At the DFT-r2SCAN level, LaBiO4 in C2/c shows a lowest optical phonon at the zone centre (negative if imaginary) of 92.54 cm⁻¹, a mean lattice thermal conductivity at 300 K of 4.533 W/(m K) and a mean lattice thermal conductivity at 300 K with a single isotope of each element of 4.534 W/(m K). According to DFT-r2SCAN, ZnAlSbTe in R3m (uniaxial strain ε = +1% along [1-100]) has a lowest optical phonon at the zone centre (negative if imaginary) of 48.18 cm⁻¹, a mean electronic relative permittivity of 9.080 and a long-wavelength refractive index (mean over directions) of 3.013. At the DFT-r2SCAN level, K2CaMgF6 in Fm-3m shows a density of 2.901 g/cm³, a mean distance to the nearest neighbour of 2.198 Å, a lattice constant a of 8.375 Å and a mean distance from the K site to its 12 nearest neighbours of 2.963 Å. At the DFT-PBEsol level, GaN in R3m (-1.6% biaxial strain in the (0001) plane) shows an energy relative to the unstrained cell of 8.166 meV/atom and a mean in-plane stress, positive in tension of -7.367 GPa. According to DFT-HSE06, LaPdCuZn in R3m ((11-20) in-plane biaxial strain of -1.2%) has a density of states within about 0.2 eV of the Fermi level of 0.463 states/eV per atom, a mean Fermi velocity of 6.056 10⁵ m/s, an energy relative to the unstrained cell of 2.306 meV/atom and a mean in-plane stress, positive in tension of -1.534 GPa. At the r²SCAN-L level, WPtCu in P4/nmm shows a density of states within about 0.2 eV of the Fermi level of 0.472 states/eV per atom. At the optB88-vdW level, Na3CuAgAuC6 in Cm shows a hole mass (harmonic mean over directions) of 1.211 m_e and an energy of mixing from Na3Ag2AuC6 and Na3Cu2AuC6 in the C2/m structure of 0.694 meV/atom. According to DFT-PBEsol, Ta2Sn in I4/mmm has a bulk modulus of 179 GPa. According to DFT (LDA), TaW2Mo in F-43m has a bulk modulus of 297 GPa. According to r²SCAN+rVV10, VTi2SiC4 in P3m1 has a density of states within about 0.2 eV of the Fermi level of 0.316 states/eV per atom. According to DFT-HSE06, InB4NP4 in R3m has a mean electron mass of 0.37 electron masses. According to PET-OMAD-S (machine-learned potential), NaAuI2 in P63/mmc has an energy of formation of -0.62 eV per atom.